Q: What does PBEsol give for RhAgCu2 (P3m1) (remark: doubtful)?
A: The phonon contribution to the c-axis resistivity at 300 K is 12.07 μΩ-cm.